First-principles data

Al2CoCrIr2V2 (space group P-4m2)
functional: r2SCAN
mean Bader charge (V): 1.12 e
mean Bader charge (Cr): 0.21 e
mean Bader charge (Co): -0.54 e
mean Bader charge (Ir): -2.96 e
mean Bader charge (Al): 2.01 e

BaBe2O7Si2 (space group Pnma)
functional: r2SCAN
mean Bader charge (Ba): 1.69 e
mean Bader charge (Be): 1.76 e
mean Bader charge (Si): 3.32 e
mean Bader charge (O): -1.69 e

CeO6Sr2Tc (space group P2_1/c)
functional: r2SCAN
mean Bader charge (Sr): 1.62 e
mean Bader charge (Ce): 2.28 e
mean Bader charge (Tc): 2.13 e
mean Bader charge (O): -1.27 e

C8H11FeO5 (space group P21/m)
functional: r²SCAN+rVV10
mean Bader charge (Fe): 1.96 e
mean Bader charge (H): 0.07 e
mean Bader charge (C): 0.44 e
mean Bader charge (O): -1.25 e

DyMnO3 (space group P63cm)
functional: r²SCAN+U
mean Bader charge (Dy): 2.20 e
mean Bader charge (Mn): 1.79 e
mean Bader charge (O): -1.33 e

SeTe3V2 (space group C2/m)
functional: r²SCAN+rVV10
mean Bader charge (V): 1.19 e
mean Bader charge (Te): -0.52 e
mean Bader charge (Se): -0.83 e

AgCeCl8K2 (space group P-1)
functional: r²SCAN+rVV10
mean Bader charge (K): 0.87 e
mean Bader charge (Ag): 0.86 e
mean Bader charge (Ce): 2.20 e
mean Bader charge (Cl): -0.60 e

P-gold(I) bromide
functional: r²SCAN+rVV10
mean Bader charge (Au): 0.21 e
mean Bader charge (Br): -0.21 e

Cu2PdZr (space group Pmmn)
functional: r2SCAN
mean Bader charge (Zr): 1.68 e
mean Bader charge (Pd): -0.95 e
mean Bader charge (Cu): -0.36 e

BiCd2Cl8Na (space group P2/m)
functional: r²SCAN+rVV10
mean Bader charge (Na): 0.88 e
mean Bader charge (Bi): 1.78 e
mean Bader charge (Cd): 1.24 e
mean Bader charge (Cl): -0.64 e

Ga3V5 (space group I4/mcm)
functional: r2SCAN
mean Bader charge (V): 0.65 e
mean Bader charge (Ga): -1.08 e

BaCuS3Y (space group P2_1/m)
functional: r2SCAN
mean Bader charge (Ba): 1.48 e
mean Bader charge (Y): 2.02 e
mean Bader charge (Cu): 0.42 e
mean Bader charge (S): -1.31 e

MgSi2 (space group R-3m)
functional: r2SCAN
mean Bader charge (Mg): 1.60 e
mean Bader charge (Si): -0.80 e

Na2O8P2Sn (space group P-3)
functional: r2SCAN
mean Bader charge (Na): 0.91 e
mean Bader charge (Sn): 2.74 e
mean Bader charge (P): 3.88 e
mean Bader charge (O): -1.54 e

Al5MnNi2 (space group I4/mmm)
functional: r2SCAN
mean Bader charge (Mn): -0.57 e
mean Bader charge (Ni): -2.11 e
mean Bader charge (Al): 0.96 e

As3Ba2Pd3 (space group Immm)
functional: r2SCAN
mean Bader charge (Ba): 1.31 e
mean Bader charge (Pd): -0.36 e
mean Bader charge (As): -0.52 e

lithium difluorophosphate (LiPO2F2) (space group C2/c)
functional: r2SCAN
mean Bader charge (Li): 0.91 e
mean Bader charge (P): 3.92 e
mean Bader charge (O): -1.59 e
mean Bader charge (F): -0.83 e

CP3Sc8Se4 (space group R-3m)
functional: r2SCAN
mean Bader charge (Sc): 1.69 e
mean Bader charge (C): -2.27 e
mean Bader charge (P): -1.88 e
mean Bader charge (Se): -1.39 e

Ruddlesden-Popper Fe2O6Sr3
functional: r²SCAN+U
mean Bader charge (Sr): 1.59 e
mean Bader charge (Fe): 1.76 e
mean Bader charge (O): -1.38 e

Ag2Cl6Th (space group Pnnm)
functional: r²SCAN+rVV10
mean Bader charge (Ag): 0.63 e
mean Bader charge (Th): 2.61 e
mean Bader charge (Cl): -0.65 e

Au3La2Sn6 (space group Cmcm)
functional: r2SCAN
mean Bader charge (La): 1.52 e
mean Bader charge (Au): -0.96 e
mean Bader charge (Sn): -0.03 e

Cs2O12RuTe3 (space group R-3m)
functional: r2SCAN
mean Bader charge (Cs): 0.91 e
mean Bader charge (Ru): 2.01 e
mean Bader charge (Te): 3.44 e
mean Bader charge (O): -1.18 e

CH6BeCl3P (space group Pc)
functional: r²SCAN+rVV10
mean Bader charge (Be): 1.72 e
mean Bader charge (C): -0.78 e
mean Bader charge (P): 2.76 e
mean Bader charge (H): -0.19 e
mean Bader charge (Cl): -0.85 e

C6Mn21Ta2 (space group Fmm2)
functional: r2SCAN
mean Bader charge (Ta): 0.90 e
mean Bader charge (Mn): 0.34 e
mean Bader charge (C): -1.47 e

Ag6F12Ra (space group R-3m)
functional: r2SCAN
mean Bader charge (Ag): 1.08 e
mean Bader charge (Ra): 1.76 e
mean Bader charge (F): -0.69 e

C10H18CuN2O8 (space group P2_1/c)
functional: r²SCAN+rVV10
mean Bader charge (N): -1.31 e
mean Bader charge (H): 0.19 e
mean Bader charge (Cu): 1.30 e
mean Bader charge (C): 0.78 e
mean Bader charge (O): -1.24 e

BaCa2Ga2Mg2 (space group R-3m)
functional: r2SCAN
mean Bader charge (Ba): 1.19 e
mean Bader charge (Ca): 1.24 e
mean Bader charge (Mg): 1.07 e
mean Bader charge (Ga): -2.91 e

AuOTi3 (space group Pm-3m)
functional: r2SCAN
mean Bader charge (Ti): 1.31 e
mean Bader charge (Au): -2.38 e
mean Bader charge (O): -1.56 e

BaLa2O7Sc2 (space group P4_2/mnm)
functional: r2SCAN
mean Bader charge (Ba): 1.55 e
mean Bader charge (La): 2.10 e
mean Bader charge (Sc): 2.06 e
mean Bader charge (O): -1.41 e

Hg3CdTe4 (space group P-43m)
functional: r²SCAN+rVV10
mean Bader charge (Hg): 0.17 e
mean Bader charge (Cd): 0.59 e
mean Bader charge (Te): -0.28 e

Ba4TiRu3O12 (space group R-3m)
functional: r2SCAN
mean Bader charge (Ba): 1.62 e
mean Bader charge (Ti): 2.30 e
mean Bader charge (Ru): 1.72 e
mean Bader charge (O): -1.16 e

C3H8NO6PZn (space group P2_1/c)
functional: r²SCAN+rVV10
mean Bader charge (N): -1.14 e
mean Bader charge (H): 0.30 e
mean Bader charge (Zn): 1.39 e
mean Bader charge (C): 0.68 e
mean Bader charge (P): 3.87 e
mean Bader charge (O): -1.42 e